DFT results

- Mg(OH)2 in Cmc21: r2SCAN+U+rVV10 crystal density 2.53 g/cc [expt.: Mg(OH)2 (brucite, P-3m1): density 2.362 g/cm³]
- sodium manganese selenide NaMnSe₂ in #12: DFT-r2SCAN site magnetic moment (max.) 3.81 Bohr magnetons, J_s 0.00 T, min(E_non-FM) − E_FM -17 meV per magnetic atom
- GdTiC2 in R-3m: DFT-PBE shear modulus of elasticity 95 GPa, Young's modulus E 240 GPa
- VO(OH) in #36: DFT-HSE06 calculated electronic band gap 3.07 eV